First-principles data

- GeSi₂ [Imm2, no. 44]: DFT-LDA lowest optical-branch frequency at the BZ center (negative for an imaginary mode) 104.0 cm⁻¹
- In₂AlAs₃ [I4̄m2, no. 119], under biaxial strain of -1.2% in the (110) plane: DFT (PBE) lowest optical-branch frequency at the BZ center (negative for an imaginary mode) 49.54 cm⁻¹
- lanthanum oxyselenide [P3̄m1, no. 164]: DFT (PBEsol) lowest optical-branch frequency at the BZ center (negative for an imaginary mode) 104.6 cm⁻¹, direction-averaged optical dielectric constant 5.756
- ZrMoN₂ [C2/m, no. 12]: PET-MAD-S 1.6 (machine-learned potential) lowest optical-branch frequency at the BZ center (negative for an imaginary mode) 118.7 cm⁻¹
- HfTaO4 [P-4m2]: DFT (PBE) lowest optical-branch frequency at the BZ center (negative for an imaginary mode) -128.4 cm⁻¹
- Cr₃Fe₃GaBi [Pm, no. 6]: PET-OMat-S (machine-learned potential) lowest optical-branch frequency at the BZ center (negative for an imaginary mode) 59.65 cm⁻¹
- calcite-type gallium borate [R3̄c, no. 167]: DFT-LDA lowest optical-branch frequency at the BZ center (negative for an imaginary mode) 221.5 cm⁻¹
- Li₂SrGa₂ [I4/mmm, no. 139], under biaxial strain of +2% in the (001) plane: DFT (PBE) lowest optical-branch frequency at the BZ center (negative for an imaginary mode) 77.78 cm⁻¹
- Ti2Ag [I4/mmm]: DFT-LDA lowest optical-branch frequency at the BZ center (negative for an imaginary mode) 132.8 cm⁻¹
- Hg₅Se₂Te₃ [Cm, no. 8]: Stillinger-Weber (force field) lowest optical-branch frequency at the BZ center (negative for an imaginary mode) 41.64 cm⁻¹
- SrLaScO4 [I4mm]: DFT (PBEsol) lowest optical-branch frequency at the BZ center (negative for an imaginary mode) -70.74 cm⁻¹
- Hf₂P₂S [P3̄m1, no. 164]: DFT (PBEsol) lowest optical-branch frequency at the BZ center (negative for an imaginary mode) -35.96 cm⁻¹